Fe6O (P-31m); r²SCAN-L; V/N 11.5 Å³/atom
Tl2NbSCl5 (I4mm); HSE06 hybrid DFT; theoretical density 4.591 g cm⁻³; mean nearest-neighbor separation 2.613 angstrom; unit-cell parameter a 6.949 angstrom; lattice parameter c 10.65 angstrom; mean Nb-site bond distance (CN = 6) 2.396 angstrom
VSn2TaTe7Se (Pm); r²SCAN+D3(BJ); unit-cell parameter a 7.262 angstrom; b 3.766 angstrom; lattice parameter c 12.77 angstrom; theoretical density 6.859 g cm⁻³; mean nearest-neighbor separation 2.718 angstrom; conventional unit cell angle β 92.09 degrees
RuNiCu (Imm2), uniaxially strained by +2.4% along [010]; optB88-vdW; V/N 12.5 Å³/atom
Co2Ni (P-3m1); DFT (PBEsol); net magnetization 1.29 μB/atom
LiClF6 (R-3); DD-r²SCANH; calculated direct band gap 6.938 eV; median optical transition energy E_med 10.52 eV
TiFeCo4 (F-43m); DFT-LDA (remark: doubtful: it includes the strain energy of another functional's geometry); ΔEf -0.15 eV atom⁻¹
C18H10Cl2 (P-1); rVV10 (remark: without LO-TO splitting); highest phonon wavenumber at q = 0 (without LO–TO splitting) 3123 1/cm
Ba2PdS (P4/mmm); HSE12s (remark: doubtful: it includes the strain energy of another functional's geometry); energy relative to the ordered R-3m structure -4.783 meV per atom
TiPt2S2Se4 (P3m1); RPA@r²SCAN; ΔEf -0.71 eV atom⁻¹
TiFeO3 (R3c); DFT-LDA; density of states N(E) averaged over approximately EF ± 0.2 eV 0.441 states/eV per atom; spin polarisation in the vicinity of the Fermi level -99.99 %; largest local spin magnetic moment μ_spin 3.719 μ_B; vs experiment: TiFeO3 (ilmenite, R-3): ordered moment 4 μB (for Fe)
Zr3Pd4In2 (P-3m1); HISS; density of states N(E) averaged over approximately EF ± 0.2 eV 0.346 states/eV per atom